Computed values

r2SCAN gives cubic TiFe$_4$Pd (F-43m, No. 216) a shear modulus of 78.3 GPa, a Young's modulus of 202 GPa, a Poisson ratio of 0.29, a density of 7.95 g/cm³, a hydrostatic bulk modulus of 159 GPa and a universal anisotropy index of 0.12.

r2SCAN gives monoclinic MgPd$_3$As (C2/m, No. 12) a shear modulus of 40.0 GPa, a Young's modulus of 108 GPa, a Poisson ratio of 0.35, a density of 8.90 g/cm³, a hydrostatic bulk modulus of 123 GPa and a universal anisotropy index of 0.88.

r2SCAN+rVV10 gives cubic ZnIr$_2$Te$_4$ (Fd-3m, No. 227) a shear modulus of 39.8 GPa, a Young's modulus of 103 GPa, a Poisson ratio of 0.30, a density of 9.10 g/cm³, a hydrostatic bulk modulus of 86.0 GPa and a universal anisotropy index of 0.08.

r2SCAN predicts that cubic Mn$_2$TiGe (Fm-3m, No. 225) has a shear modulus of 53.1 GPa, a Young's modulus of 134 GPa, a Poisson ratio of 0.26, a density of 6.83 g/cm³, a hydrostatic bulk modulus of 95.0 GPa and a universal anisotropy index of 2.2.

r2SCAN predicts that tetragonal Mg$_2$NiIr$_3$Sn$_4$ (P-4m2, No. 115) has a shear modulus of 17.0 GPa, a Young's modulus of 48.5 GPa, a Poisson ratio of 0.43, a density of 9.67 g/cm³, a hydrostatic bulk modulus of 112 GPa and a universal anisotropy index of 2.3.

r2SCAN gives cubic Au$_3$Cd (Pm-3m, No. 221) a shear modulus of 16.3 GPa, a Young's modulus of 47.1 GPa, a Poisson ratio of 0.44, a density of 16.2 g/cm³, a hydrostatic bulk modulus of 132 GPa and a universal anisotropy index of 1.2.

r2SCAN gives tetragonal HfZrSi$_2$O$_8$ (I-4m2, No. 119) a shear modulus of 110 GPa, a Young's modulus of 286 GPa, a Poisson ratio of 0.29, a density of 5.78 g/cm³, a hydrostatic bulk modulus of 229 GPa and a universal anisotropy index of 1.0.

r2SCAN predicts that orthorhombic AgBiSCl$_2$ (Cmcm, No. 63) has a shear modulus of 16.9 GPa, a Young's modulus of 44.7 GPa, a Poisson ratio of 0.32, a density of 5.73 g/cm³, a hydrostatic bulk modulus of 39.1 GPa and a universal anisotropy index of 0.68.